formula & case & method & remark & result \\
\hline
amorphous In-Ga mixed oxide with a molar In-to-Ga ratio of 2:1 & In atom (bonded to 6 O; 3.96 Å from the defect) at an O vacancy holding one H (charge +1; as H on metal; the missing O was bonded to 2 In and 2 Ga; nearest metals In at 1.9 Å, Ga at 2.0 Å, In at 2.1 Å, Ga at 2.9 Å and Ga at 3.6 Å) & HSE06 on r²SCAN geometries & such values missed their lab check, which had only other elements; a learned potential made the glass; includes a lasting rearrangement of the glass & nuclear quadrupole interaction constant C_Q(¹¹⁵In) 150 MHz \\
amorphous In-Ga-Zn-O (In:Ga:Zn = 5:1:6) & In atom (with a share of the trapped electrons; neighbours O at 2.18, 2.18, 2.20, 2.20 and 2.47 Å; nearest metal In at 2.89 Å; 1.91 Å from the defect) at an O vacancy (charge 0; the missing O was bonded to 2 In and 2 Zn; nearest metals In at 1.6 Å, In at 1.9 Å, Zn at 2.3 Å, Zn at 2.7 Å and Zn at 2.9 Å) & LAK on r²SCAN geometries & such values missed their lab check, which had only other elements; a learned potential made the glass & nuclear quadrupole interaction constant C_Q(¹¹⁵In) 132 MHz; ηQ 0.68 \\
amorphous In-Zn mixed oxide with a molar In-to-Zn ratio of 2:1 & In atom (bonded to 5 O; 3.45 Å from the defect) at an O vacancy (charge +2; the missing O was bonded to 1 In and 3 Zn; nearest metals Zn at 1.8 Å, Zn at 2.0 Å, In at 2.7 Å, Zn at 2.7 Å and In at 3.3 Å) & LAK on r²SCAN geometries & such values missed their lab check, which had only other elements; a learned potential made the glass & nuclear quadrupole interaction constant C_Q(¹¹⁵In) -181 MHz \\
amorphous In-Ga oxide (In:Ga = 1:5) & In atom (neighbours O at 2.08, 2.12, 2.13, 2.17, 2.23 and 2.35 Å; nearest metal Ga at 2.90 Å; 2.51 Å from the defect) at interstitial H (charge +1; as a hydroxyl; nearest metals Ga at 2.4 Å, Ga at 2.5 Å, In at 2.5 Å, Ga at 2.7 Å and Ga at 3.3 Å) & DFT-r2SCAN & such values missed their lab check, which had only other elements; a learned potential made the glass & nuclear quadrupole interaction constant C_Q(¹¹⁵In) 197 MHz; ηQ 0.30 \\
amorphous In-Ga-Zn-O (In:Ga:Zn = 2:2:1) & In atom (bonded to 5 O; 3.20 Å from the defect) at interstitial H (charge +1; as a hydroxyl; nearest metals In at 2.7 Å, Zn at 2.9 Å, In at 3.0 Å, Zn at 3.0 Å and In at 3.0 Å) & LAK on r²SCAN geometries & such values missed their lab check, which had only other elements; a learned potential made the glass; includes a lasting rearrangement of the glass & nuclear quadrupole interaction constant C_Q(¹¹⁵In) 177 MHz \\
amorphous In-Ga-Zn-O (In:Ga:Zn = 4:1:1) & In atom (bonded to 5 O; to 6 O without the defect; 2.41 Å from the defect) at an O vacancy (charge 0; the missing O was bonded to 2 In, 1 Ga and 1 Zn; nearest metals Zn at 1.7 Å, Ga at 2.0 Å, In at 2.4 Å, In at 2.6 Å and Ga at 3.2 Å) & LAK on r²SCAN geometries & such values missed their lab check, which had only other elements; a learned potential made the glass & nuclear quadrupole interaction constant C_Q(¹¹⁵In) -158 MHz \\
amorphous In-Ga-Zn oxide (In:Ga:Zn = 3:2:1) & In atom (bonded to 5 O; 3.79 Å from the defect) at an O vacancy (charge +2; the missing O was bonded to 2 In and 1 Ga; nearest metals Ga at 2.1 Å, In at 2.4 Å, In at 2.4 Å, In at 3.5 Å and Ga at 3.7 Å) & LAK on r²SCAN geometries & such values missed their lab check, which had only other elements; a learned potential made the glass & nuclear quadrupole interaction constant C_Q(¹¹⁵In) 259 MHz \\
amorphous In-Ga mixed oxide with a molar In-to-Ga ratio of 1:1 & In atom (bonded to 6 O at 2.08 to 2.39 Å), defect-free, melt-quenched sample 8 & r²SCAN with semicore states & such values missed their lab check, which had only other elements; a learned potential made the glass & nuclear quadrupole interaction constant C_Q(¹¹⁵In) 282 MHz \\
amorphous In-Ga mixed oxide with a molar In-to-Ga ratio of 3:1 & In atom (with a share of the trapped electrons; neighbours O at 2.06, 2.13, 2.23 and 2.27 Å; nearest metal In at 2.71 Å; 2.03 Å from the defect) at an O vacancy with one H 3.7 Å away (charge -1; as H on metal; the missing O was bonded to 2 In and 1 Ga; the metals nearest to the vacant site are In at 2.0 Å, In at 2.0 Å, In at 3.4 Å, In at 3.4 Å and In at 3.5 Å) & HSE06 on r²SCAN geometries & such values missed their lab check, which had only other elements; a learned potential made the glass; metals trap two of the electrons, and in HSE06 such forms are almost never as stable as charge +1 & nuclear quadrupole interaction constant C_Q(¹¹⁵In) 342 MHz; ηQ 0.83 \\
amorphous In-Zn oxide (In:Zn = 5:1) & In atom (bonded to 6 O at 2.11 to 2.44 Å), defect-free, quenched sample 7 & r²SCAN with semicore states & such values missed their lab check, which had only other elements; a learned potential made the glass & nuclear quadrupole interaction constant C_Q(¹¹⁵In) -199 MHz \\
amorphous In-Zn mixed oxide with a molar In-to-Zn ratio of 1:3 & In atom (bonded to 5 O at 2.09 to 2.31 Å), defect-free, melt-quenched sample 6 & LAK on r²SCAN geometries & such values missed their lab check, which had only other elements; a learned potential made the glass & nuclear quadrupole interaction constant C_Q(¹¹⁵In) -180 MHz \\
amorphous In-Ga-Zn oxide (In:Ga:Zn = 2:1:3) & In atom (bonded to 6 O; 2.70 Å from the defect) at interstitial H (charge +1; as a hydroxyl; nearest metals Ga at 2.4 Å, Zn at 2.6 Å, Zn at 2.7 Å, In at 2.7 Å and Ga at 3.0 Å) & HSE06 on r²SCAN geometries & such values missed their lab check, which had only other elements; a learned potential made the glass & nuclear quadrupole interaction constant C_Q(¹¹⁵In) -201 MHz \\